Within PBEsol+DMFT at 600 K with a fixed double counting, paramagnetic, CsFeSe2 in C2/m (double counting: fixed, kelvin: 600) is found to have a largest long-lived local moment of the paramagnet along a single axis from dynamical mean-field theory of 2.5 μ_B and a maximum DMFT instantaneous local moment √⟨m_z²⟩ of 2.79 μ_B.